Relaxed structures from a DFT study of interstitial Mo at the perfect 60° dislocation in Si (Fd-3m)

They can include metastable forms and reference structures, such as a clean host or a free molecule. Learned potentials proposed many of the starting structures, and made any amorphous part.

The defect in the dipole's cell (MoSi576, charge +1), relaxed in r2SCAN:
577
Lattice="18.2425 -18.9558 -1.0481 21.6862 18.9558 0.6063 0 0 15.3992" pbc="T T T"
Si 23.823 -0.402 -0.183
Si 25.964 0.438 -0.195
Si 17.626 -2.761 -0.063
Si 19.824 -16.198 0.008
Si 22.108 -15.4 0.021
Si 20.048 -6.721 0.05
Si 22.26 -5.924 0.049
Si 15.475 -3.597 0.004
Si 22.108 -3.558 -0.035
Si 24.318 -2.739 -0.017
Si 15.486 -15.425 0.063
Si 15.639 -13.076 0.134
Si 22.274 -13.032 0.071
Si 24.548 -12.27 0.112
Si 17.844 -12.247 0.087
Si 17.891 -9.888 0.106
Si 24.593 -9.875 0.11
Si 20.102 -9.084 0.081
Si 13.498 -6.833 0.144
Si 26.807 -6.655 0.132
Si 15.64 -5.95 0.084
Si 29.118 -3.251 0.103
Si 11.297 -3.176 0.141
Si 13.539 -9.151 0.173
Si 26.855 -9.084 0.172
Si 29.046 -5.797 0.196
Si 11.339 -9.882 0.342
Mo 31.384 -5.014 0.272
Si 31.515 -2.557 0.315
Si 10.892 -0.928 0.329
Si 9.127 -6.141 0.48
Si 38.801 -0.42 0.509
Si 32.253 -0.286 0.454
Si 34.528 0.413 0.514
Si 6.912 -6.783 0.604
Si 9.143 -3.856 0.589
Si 34.955 2.745 0.727
Si 4.992 -2.744 0.756
Si 30.791 3.838 0.893
Si 33.023 6.768 0.877
Si 5.434 -0.409 0.968
Si 7.709 0.312 1.037
Si 1.147 0.416 0.971
Si 30.808 6.123 1.001
Si 29.046 0.908 1.149
Si 8.399 2.62 1.133
Si 28.596 9.867 1.14
Si 28.638 3.156 1.34
Si 10.841 3.288 1.342
Si 10.839 5.74 1.297
Si 26.438 6.817 1.337
Si 13.086 9.042 1.314
Si 26.396 9.136 1.308
Si 24.301 13.07 1.349
Si 17.675 5.912 1.434
Si 24.296 5.934 1.397
Si 13.094 6.623 1.361
Si 19.887 6.709 1.433
Si 19.834 9.074 1.402
Si 15.321 9.871 1.373
Si 22.045 9.878 1.376
Si 22.095 12.239 1.396
Si 15.405 12.266 1.373
Si 17.666 13.04 1.417
Si 24.458 15.422 1.419
Si 15.622 2.724 1.496
Si 22.311 2.747 1.544
Si 17.831 3.546 1.516
Si 24.462 3.581 1.475
Si 17.851 15.397 1.457
Si 20.128 16.194 1.473
Si 13.975 -0.456 1.673
Si 20.539 -0.413 1.726
Si 16.115 0.388 1.663
Si 22.717 0.404 1.734
Si 27.188 -0.304 1.75
Si 18.757 -15.398 1.943
Si 18.755 -3.567 1.878
Si 25.551 -3.495 1.94
Si 14.375 -2.806 1.923
Si 20.941 -2.76 1.867
Si 16.521 -16.236 1.967
Si 18.929 -13.037 2.002
Si 21.168 -12.237 1.997
Si 21.219 -9.869 2.006
Si 16.795 -9.097 2.036
Si 23.458 -9.08 2.025
Si 16.736 -6.743 2.011
Si 23.413 -6.701 1.988
Si 18.922 -5.928 1.966
Si 25.645 -5.877 2.04
Si 12.362 -3.906 2.046
Si 27.804 -2.622 1.986
Si 14.575 -12.261 2.066
Si 14.611 -9.924 2.095
Si 27.977 -9.929 2.116
Si 12.434 -6.188 2.121
Si 30.217 -6.672 2.163
Si 10.235 -9.163 2.304
Si 32.534 -5.901 2.303
Si 32.666 -3.507 2.293
Si 34.993 -2.77 2.331
Si 31.164 0.715 2.275
Si 10.229 -6.863 2.366
Si 35.507 -0.434 2.434
Si 8.126 -2.949 2.548
Si 37.771 0.382 2.451
Si 5.864 -5.962 2.551
Si 5.939 -3.636 2.65
Si 33.955 3.616 2.668
Si 10.846 -0.896 2.775
Si 31.75 2.939 2.764
Si 34.055 5.946 2.775
Si 2.19 -0.395 2.897
Si 4.477 0.407 2.936
Si 8.568 -0.667 2.958
Si 4.952 2.743 2.994
Si 29.715 6.827 2.976
Si 29.696 9.13 3.037
Si 7.298 3.464 3.06
Si 7.418 5.855 3.094
Si 27.549 6.047 3.244
Si 9.707 6.593 3.2
Si 11.971 9.875 3.219
Si 25.307 9.936 3.226
Si 12.149 2.624 3.323
Si 14.285 5.872 3.309
Si 16.518 6.693 3.343
Si 23.19 6.727 3.32
Si 16.474 9.076 3.303
Si 23.135 9.082 3.295
Si 18.715 9.862 3.323
Si 18.772 12.231 3.334
Si 25.344 12.262 3.26
Si 21.013 13.03 3.331
Si 25.56 2.792 3.418
Si 14.397 3.491 3.386
Si 21.177 3.557 3.449
Si 27.647 3.722 3.371
Si 21.006 5.916 3.364
Si 21.192 15.391 3.39
Si 23.434 16.222 3.371
Si 12.691 0.306 3.502
Si 18.993 2.747 3.463
Si 17.221 -0.423 3.63
Si 19.386 0.4 3.623
Si 23.926 -0.391 3.682
Si 26.096 0.482 3.679
Si 15.486 -3.601 3.849
Si 22.11 -3.553 3.813
Si 17.634 -2.766 3.793
Si 24.327 -2.739 3.834
Si 19.822 -16.195 3.859
Si 15.464 -15.432 3.898
Si 22.104 -15.393 3.87
Si 22.272 -13.027 3.92
Si 17.84 -12.251 3.934
Si 20.101 -9.084 3.929
Si 20.047 -6.719 3.897
Si 15.64 -5.955 3.94
Si 22.26 -5.921 3.899
Si 11.22 -2.996 3.854
Si 15.63 -13.077 3.972
Si 24.545 -12.266 3.959
Si 17.889 -9.89 3.954
Si 24.594 -9.873 3.957
Si 26.85 -9.076 4.017
Si 13.511 -6.872 4.049
Si 26.839 -6.651 3.978
Si 29.086 -5.759 4.031
Si 29.083 -3.316 3.969
Si 13.543 -9.182 4.053
Si 11.336 -9.904 4.198
Si 31.496 -2.645 4.167
Si 32.061 -0.31 4.203
Si 9.136 -6.095 4.318
Si 34.404 0.406 4.319
Si 6.922 -6.756 4.446
Si 9.136 -3.797 4.414
Si 38.808 -0.429 4.364
Si 5.016 -2.746 4.622
Si 34.923 2.731 4.558
Si 33.014 6.744 4.736
Si 1.134 0.42 4.816
Si 30.8 3.786 4.77
Si 5.535 -0.421 4.858
Si 30.799 6.084 4.865
Si 7.878 0.29 4.975
Si 8.432 2.626 4.994
Si 28.599 9.892 4.984
Si 26.425 6.858 5.132
Si 26.392 9.169 5.129
Si 10.856 3.295 5.201
Si 10.846 5.743 5.153
Si 24.296 5.941 5.241
Si 13.097 6.625 5.216
Si 13.086 9.046 5.171
Si 15.34 9.839 5.23
Si 22.046 9.878 5.227
Si 22.097 12.239 5.248
Si 24.307 13.065 5.21
Si 15.612 2.724 5.344
Si 28.717 2.981 5.326
Si 24.451 3.586 5.329
Si 17.671 5.91 5.284
Si 19.885 6.707 5.285
Si 19.832 9.073 5.251
Si 15.403 12.231 5.256
Si 17.67 13.02 5.262
Si 17.833 15.385 5.307
Si 24.474 15.42 5.283
Si 20.116 16.188 5.32
Si 22.302 2.753 5.387
Si 17.827 3.541 5.366
Si 13.843 -0.501 5.496
Si 16.011 0.376 5.498
Si 22.716 0.409 5.55
Si 20.551 -0.414 5.557
Si 18.759 -3.57 5.731
Si 20.944 -2.761 5.716
Si 27.247 -0.323 5.674
Si 16.505 -16.233 5.809
Si 18.748 -15.402 5.792
Si 21.164 -12.241 5.847
Si 23.413 -6.705 5.837
Si 18.928 -5.929 5.818
Si 12.289 -3.737 5.809
Si 25.54 -3.509 5.793
Si 14.377 -2.81 5.761
Si 27.788 -2.642 5.848
Si 18.924 -13.041 5.852
Si 14.593 -12.276 5.921
Si 21.216 -9.872 5.856
Si 16.8 -9.095 5.886
Si 23.455 -9.085 5.873
Si 16.744 -6.74 5.861
Si 12.386 -6.062 5.937
Si 25.647 -5.891 5.879
Si 14.628 -9.949 5.955
Si 27.973 -9.919 5.963
Si 30.22 -6.616 5.986
Si 10.239 -9.144 6.145
Si 32.505 -5.867 6.094
Si 32.633 -3.477 6.107
Si 10.22 -6.842 6.206
Si 34.98 -2.755 6.181
Si 35.462 -0.419 6.244
Si 31.371 0.652 6.219
Si 37.749 0.385 6.282
Si 5.882 -5.958 6.408
Si 8.187 -2.949 6.422
Si 29.092 0.88 6.402
Si 5.983 -3.628 6.515
Si 33.998 3.621 6.529
Si 31.812 2.934 6.633
Si 34.072 5.948 6.63
Si 2.169 -0.392 6.728
Si 4.438 0.418 6.745
Si 4.951 2.749 6.836
Si 29.706 6.85 6.816
Si 8.769 -0.724 6.916
Si 7.298 3.48 6.9
Si 7.418 5.867 6.939
Si 29.699 9.15 6.878
Si 9.707 6.604 7.047
Si 27.574 3.892 7.134
Si 27.501 6.174 7.06
Si 23.14 9.084 7.146
Si 11.96 9.904 7.07
Si 25.324 9.912 7.087
Si 25.362 12.249 7.116
Si 12.151 2.593 7.182
Si 14.394 3.48 7.241
Si 14.282 5.864 7.162
Si 21.013 5.916 7.215
Si 16.517 6.681 7.199
Si 23.199 6.73 7.17
Si 16.48 9.06 7.164
Si 18.716 9.856 7.176
Si 18.769 12.224 7.188
Si 21.008 13.027 7.18
Si 21.18 15.388 7.237
Si 23.418 16.225 7.213
Si 18.996 2.747 7.312
Si 25.561 2.792 7.256
Si 21.182 3.555 7.302
Si 17.221 -0.419 7.446
Si 12.753 0.28 7.425
Si 23.822 -0.402 7.517
Si 19.398 0.399 7.453
Si 25.962 0.441 7.503
Si 17.626 -2.761 7.636
Si 19.821 -16.2 7.708
Si 22.106 -15.401 7.721
Si 20.047 -6.722 7.749
Si 22.258 -5.925 7.748
Si 15.475 -3.596 7.704
Si 22.104 -3.559 7.663
Si 24.313 -2.739 7.681
Si 15.479 -15.433 7.761
Si 15.635 -13.082 7.833
Si 22.273 -13.033 7.77
Si 17.841 -12.25 7.786
Si 24.547 -12.27 7.811
Si 17.889 -9.89 7.805
Si 24.593 -9.875 7.809
Si 20.101 -9.086 7.781
Si 13.498 -6.832 7.844
Si 26.838 -6.649 7.824
Si 15.64 -5.949 7.784
Si 29.093 -3.306 7.83
Si 11.298 -3.176 7.841
Si 13.539 -9.15 7.873
Si 26.848 -9.075 7.868
Si 29.09 -5.759 7.889
Si 11.34 -9.882 8.042
Si 31.534 -2.634 8.036
Si 10.892 -0.928 8.029
Si 32.229 -0.326 8.139
Si 9.127 -6.14 8.181
Si 38.793 -0.423 8.209
Si 34.503 0.396 8.211
Si 6.912 -6.783 8.305
Si 9.144 -3.856 8.289
Si 34.946 2.731 8.424
Si 4.991 -2.744 8.455
Si 30.793 3.842 8.591
Si 33.024 6.769 8.577
Si 5.434 -0.409 8.667
Si 7.709 0.312 8.737
Si 1.143 0.413 8.671
Si 30.809 6.127 8.701
Si 29.045 0.913 8.847
Si 8.399 2.621 8.833
Si 28.596 9.867 8.841
Si 28.639 3.161 9.038
Si 10.842 3.29 9.042
Si 10.84 5.743 8.997
Si 26.437 6.818 9.037
Si 13.083 9.06 9.016
Si 26.396 9.137 9.009
Si 24.302 13.07 9.048
Si 17.677 5.908 9.135
Si 24.295 5.936 9.097
Si 13.093 6.633 9.061
Si 19.888 6.709 9.133
Si 19.835 9.074 9.102
Si 15.339 9.861 9.073
Si 22.046 9.878 9.076
Si 22.095 12.239 9.095
Si 15.387 12.256 9.069
Si 17.66 13.023 9.111
Si 24.458 15.421 9.119
Si 15.623 2.723 9.197
Si 22.31 2.748 9.244
Si 17.832 3.543 9.217
Si 24.461 3.583 9.176
Si 17.827 15.392 9.158
Si 20.114 16.189 9.172
Si 13.975 -0.456 9.373
Si 20.539 -0.412 9.426
Si 16.115 0.387 9.363
Si 22.716 0.405 9.434
Si 27.183 -0.293 9.452
Si 18.755 -15.398 9.643
Si 18.754 -3.567 9.577
Si 25.54 -3.498 9.638
Si 14.375 -2.806 9.623
Si 20.939 -2.76 9.566
Si 16.519 -16.237 9.667
Si 18.929 -13.038 9.701
Si 21.167 -12.237 9.696
Si 21.219 -9.869 9.706
Si 16.795 -9.097 9.735
Si 23.457 -9.08 9.723
Si 16.736 -6.743 9.71
Si 23.418 -6.7 9.685
Si 18.921 -5.928 9.666
Si 25.651 -5.883 9.724
Si 12.362 -3.906 9.746
Si 27.78 -2.608 9.687
Si 14.575 -12.262 9.765
Si 14.611 -9.925 9.794
Si 27.972 -9.922 9.812
Si 30.22 -6.621 9.843
Si 12.434 -6.188 9.821
Si 32.506 -5.874 9.933
Si 10.236 -9.163 10.004
Si 32.634 -3.489 9.97
Si 34.982 -2.76 10.044
Si 31.17 0.714 9.958
Si 10.229 -6.863 10.066
Si 35.501 -0.43 10.133
Si 8.126 -2.949 10.248
Si 37.769 0.382 10.152
Si 5.864 -5.962 10.252
Si 5.939 -3.636 10.35
Si 33.955 3.614 10.365
Si 10.846 -0.895 10.475
Si 31.751 2.936 10.458
Si 34.055 5.944 10.474
Si 2.188 -0.396 10.597
Si 4.477 0.407 10.635
Si 8.568 -0.667 10.658
Si 4.952 2.744 10.694
Si 29.716 6.825 10.677
Si 29.697 9.128 10.738
Si 7.298 3.466 10.759
Si 7.419 5.857 10.793
Si 27.549 6.047 10.944
Si 9.707 6.598 10.899
Si 11.959 9.902 10.924
Si 25.307 9.936 10.927
Si 12.149 2.625 11.022
Si 14.284 5.876 11.007
Si 16.52 6.688 11.045
Si 23.19 6.727 11.02
Si 16.48 9.069 11.006
Si 23.134 9.083 10.996
Si 18.718 9.86 11.027
Si 18.773 12.23 11.033
Si 25.343 12.262 10.961
Si 21.013 13.031 11.03
Si 25.56 2.795 11.119
Si 14.396 3.493 11.085
Si 21.177 3.558 11.149
Si 27.648 3.723 11.071
Si 21.005 5.917 11.065
Si 21.187 15.392 11.088
Si 23.432 16.222 11.071
Si 12.691 0.306 11.202
Si 18.993 2.747 11.164
Si 17.222 -0.424 11.33
Si 19.386 0.4 11.323
Si 23.926 -0.39 11.381
Si 26.094 0.486 11.382
Si 15.486 -3.601 11.549
Si 22.107 -3.554 11.512
Si 17.635 -2.767 11.493
Si 24.322 -2.738 11.532
Si 19.822 -16.194 11.559
Si 15.465 -15.431 11.598
Si 22.104 -15.393 11.57
Si 22.272 -13.027 11.619
Si 17.84 -12.251 11.634
Si 20.101 -9.084 11.629
Si 20.048 -6.719 11.596
Si 15.639 -5.956 11.64
Si 22.261 -5.921 11.595
Si 11.22 -2.996 11.554
Si 15.63 -13.077 11.671
Si 24.546 -12.265 11.659
Si 17.889 -9.89 11.654
Si 24.594 -9.872 11.657
Si 26.851 -9.073 11.718
Si 13.511 -6.872 11.748
Si 26.839 -6.647 11.671
Si 29.085 -5.747 11.738
Si 29.077 -3.307 11.661
Si 13.542 -9.183 11.752
Si 11.336 -9.906 11.897
Si 31.49 -2.632 11.867
Si 32.062 -0.304 11.895
Si 9.136 -6.095 12.018
Si 34.405 0.408 12.021
Si 6.922 -6.756 12.146
Si 9.136 -3.797 12.113
Si 38.808 -0.426 12.065
Si 5.016 -2.745 12.321
Si 34.923 2.732 12.258
Si 33.013 6.741 12.435
Si 1.134 0.421 12.516
Si 30.802 3.776 12.469
Si 5.535 -0.421 12.557
Si 30.801 6.075 12.565
Si 7.879 0.291 12.675
Si 8.432 2.627 12.693
Si 28.599 9.891 12.684
Si 26.425 6.857 12.833
Si 26.393 9.168 12.829
Si 10.856 3.297 12.901
Si 10.846 5.747 12.851
Si 24.296 5.942 12.941
Si 13.096 6.633 12.912
Si 13.082 9.057 12.869
Si 15.338 9.845 12.926
Si 22.045 9.878 12.928
Si 15.41 12.238 12.887
Si 22.095 12.24 12.948
Si 24.306 13.066 12.91
Si 15.612 2.724 13.043
Si 28.716 2.974 13.024
Si 24.451 3.587 13.031
Si 17.671 5.91 12.987
Si 19.885 6.707 12.986
Si 19.832 9.074 12.955
Si 17.676 13.026 12.965
Si 17.832 15.391 13.012
Si 24.474 15.42 12.981
Si 20.116 16.19 13.023
Si 22.303 2.753 13.087
Si 17.827 3.541 13.067
Si 13.843 -0.502 13.196
Si 16.011 0.376 13.197
Si 22.716 0.409 13.25
Si 20.551 -0.414 13.257
Si 18.76 -3.57 13.432
Si 20.944 -2.761 13.417
Si 27.248 -0.327 13.374
Si 16.508 -16.229 13.51
Si 18.75 -15.399 13.492
Si 21.166 -12.239 13.547
Si 23.412 -6.706 13.536
Si 18.929 -5.929 13.517
Si 12.289 -3.738 13.509
Si 25.539 -3.506 13.488
Si 14.377 -2.81 13.46
Si 27.79 -2.651 13.537
Si 18.925 -13.039 13.551
Si 14.592 -12.276 13.621
Si 21.217 -9.871 13.556
Si 16.8 -9.095 13.586
Si 23.456 -9.085 13.573
Si 16.745 -6.741 13.561
Si 12.386 -6.063 13.636
Si 25.644 -5.885 13.568
Si 14.628 -9.949 13.654
Si 27.976 -9.918 13.661
Si 30.22 -6.635 13.672
Si 32.553 -5.869 13.721
Si 10.239 -9.145 13.844
Si 32.657 -3.444 13.773
Si 10.22 -6.843 13.905
Si 34.993 -2.75 13.896
Si 35.47 -0.414 13.943
Si 31.367 0.641 13.914
Si 37.753 0.39 13.984
Si 5.881 -5.957 14.107
Si 8.187 -2.949 14.121
Si 29.092 0.873 14.106
Si 5.983 -3.627 14.214
Si 33.998 3.621 14.229
Si 31.813 2.926 14.338
Si 34.072 5.948 14.329
Si 2.17 -0.391 14.427
Si 4.438 0.419 14.445
Si 4.952 2.75 14.535
Si 29.707 6.847 14.515
Si 8.769 -0.724 14.615
Si 7.298 3.481 14.6
Si 7.418 5.867 14.638
Si 29.7 9.147 14.577
Si 9.707 6.604 14.747
Si 27.576 3.888 14.833
Si 27.502 6.171 14.759
Si 23.14 9.084 14.846
Si 11.966 9.898 14.782
Si 25.325 9.912 14.786
Si 25.361 12.249 14.816
Si 12.151 2.593 14.881
Si 14.393 3.481 14.938
Si 14.282 5.865 14.858
Si 21.014 5.915 14.915
Si 16.514 6.689 14.899
Si 23.199 6.73 14.87
Si 16.473 9.071 14.866
Si 18.712 9.86 14.878
Si 18.765 12.228 14.893
Si 21.006 13.027 14.882
Si 21.184 15.388 14.935
Si 23.419 16.227 14.912
Si 18.996 2.747 15.013
Si 25.563 2.789 14.956
Si 21.182 3.554 15.002
Si 17.22 -0.419 15.145
Si 12.753 0.28 15.124
Si 19.398 0.399 15.153
